Crystal, Symmetry, Functional, Excess enthalpy over a mechanical mixture of F-43m TiFeCoSi and F-43m TaFeCoSi [meV per atom], Poisson's ratio (Hill), Isotropic aggregate V_P [km/s], Aggregate shear-wave velocity V_S [km/s], Debye temperature Θ_D from the average sound velocity [K]
Co3 Fe3 Si3 Ta1 Ti2, "Imm2, No. 44", PBEsol, 2.724, 0.329, 6.602, 3.331, 490.7